Calculated properties

When tetragonal CeIrSi3(100) (space group I4mm) is calculated with r²SCAN, the surface energy is 1.37 J/m².
We ran r²SCAN on hexagonal Au2InGa2(10-10) (space group P6_3/mmc) and found that its surface energy is 0.81 J/m².
We ran r²SCAN on monoclinic SrP3(11-1) (space group C2/m) and found that its surface energy is 0.74 J/m².
We ran r²SCAN on triclinic Ag5Se3(01-1) (space group P-1) and found that its surface energy is 0.24 J/m².